First-principles data

| Compound | Space group | System | Theory | Remark | Result |
|---|---|---|---|---|---|
| β-trisilicon tetranitride | - | germanium-hydrogen pair (Ge_Si–H_i), charge +1, C1 symmetry, local vibrational mode: the 4th highest of 4, mostly of atoms other than the defect's H, in a phonon gap | r²SCAN | - | mode kinetic energy fraction on N at 1.07 Å from the defect's H 0.67; fraction of the mode's kinetic energy on a nearby Si atom (larger contribution of 2 such atoms) 0.09; mode kinetic energy fraction on the smaller contributor of 2 nearby Si atoms 0.07; proportion of the vibrational mode's kinetic energy localised on the hydrogen of the defect 0.03 |
| interstitial H at the asymmetric 52.2° grain boundary (3 -4 0)/(2 -11 10) (Σ75) in fcc Cu | - | site ranked 137 of 151 from the most stable by a learned potential, 1.04 solute atoms per nm² | r²SCAN | not checked against measurements | segregation energy E_seg, referenced to the lowest-energy site in bulk Cu (negative means segregation is favorable) 0.20 eV |
| diamond-cubic Ge | Fd-3m | O on Ge's site | r²SCAN | - | distance between O and its nearest neighbor Ge in the 0 charge state 1.92 Å; off-center distance of the O dopant, charge state 0 0.65 Å; distance between O and its nearest neighbor Ge in the -1 charge state 1.85 Å; off-center distance of the O dopant, charge state -1 1.02 Å; distance between O and its nearest neighbor Ge in the -2 charge state 1.85 Å; off-center distance of the O dopant, charge state -2 1.37 Å |
| gas-phase dissociative ionization e⁻ + PdH(acac) → Pd(acac)⁺ + H + 2 e⁻ | - | acac: acetylacetonato | B2GP-PLYP-D3(BJ)//ωB97X-D3(BJ) | not checked against measurements | thermodynamic threshold energy at 0 K 9.74 eV |
| beta-gallium sesquioxide | - | germanium-oxygen pair (Ge_Ga–O_i), charge +1, on the Ga site with 6 O at 1.94 to 2.08 Å and the O site with 3 Ga at 1.84 to 1.94 Å, atom: Ge with 6 O at 1.85 to 1.98 Å, part of the defect | HSE06 ΔSCF on r²SCAN geometries | such values missed their lab check | Ge 2p core-level shift with respect to Ge_Ga in the +1 charge state -0.17 eV |
| Rh self-diffusion along the coincidence interface of Rh(111) with TiN(001) | - | matched at 16:11 surface cells, rotated by 4.3°, TiN strained by 2.4% and -0.8% | r²SCAN | this method missed its lab check; an idealized interface | V_Rh formation energy 1.10 eV; Rh self-interstitial formation energy 3.91 eV |
| 4H-carborundum | P63mc | chlorine-vacancy pair (Cl_C–V_C), both on k sites of C, spin moment 0 μB in charge state +3 and 1 μB in charge state +2, metastable in charge state +3 | r²SCAN | such values missed their lab check | relaxation energy in charge state +3, from the equilibrium geometry of charge state +2 0.53 eV; mean number of phonons emitted (Huang–Rhys factor) on relaxing in charge state +3 from the charge +2 geometry 14; energy of the effective phonon mode at charge +3, 1D configuration coordinate for the +3/+2 transition 34 meV; relaxation energy in charge state +2, from the equilibrium geometry of charge state +3 0.60 eV; mean number of phonons emitted (Huang–Rhys factor) on relaxing in charge state +2 from the charge +3 geometry 14; energy of the effective phonon mode at charge +2, 1D configuration coordinate for the +3/+2 transition 38 meV |
| *CCCCC → *CCC + *C2 on the Al-terminated (110) facet of Al3Ta | - | - | harmonic transition-state theory on r²SCAN+rVV10//rev-vdW-DF2 | the same calculation in rev-vdW-DF2 missed its lab check on barriers | log10(k_f/s⁻¹) at 200 °C 3.0; log10(k_f/s⁻¹) at 300 °C 4.7; log10(k_f/s⁻¹) at 400 °C 6.0; base-10 logarithm of the per-site reverse rate constant in s⁻¹ at 300 °C and unit coverages -4.8 |
| Cl on O's site in amorphous In-Ga-Zn oxide (In:Ga:Zn = 2:1:1) | - | at an O site originally bonded to Zn at 1.99 Å, Zn at 2.02 Å, In at 2.15 Å, In at 2.17 Å | r²SCAN | a learned potential made the glass; not checked against measurements; one site in one model; in a larger cell the conduction band may take its electrons; includes a lasting rearrangement of the glass | transition level ε(+/-) measured down from the CBM -0.56 eV |
| CH2NH* dissociation to CHNH* and H* on NiSi(010) with mixed Ni/Si termination (indexed with b < a < c) | - | - | rev-vdW-DF2 | this method missed its lab check | activation energy from the adsorbed reactant 1.02 eV; E_TS relative to the gas-phase reactant -1.45 eV |
| a-InZnO (In:Zn = 5:1) | - | In atom (bonded to 5 O at 2.07 to 2.24 Å), pristine, quenched model 2 | HSE06 on r²SCAN geometries | such values missed their lab check, which had only other elements; a learned potential made the glass | quadrupole coupling constant C_Q of ¹¹⁵In 398 MHz |
| nitrogen at the coincidence-site-lattice interface between iridium (111) and nitrogen-terminated TiN(111) | - | area per solute 1.02 nm², supercell with 16:13 surface cells, rotation angle 13.9°, in-plane strains in TiN of 0.8% and 0.8% | RPBE | not checked against measurements; an idealized interface, with no sites tried inside the TiN | solute trapping energy at the most stable trap site relative to an interstitial site in bulk Ir, negative if trapped -1.49 eV |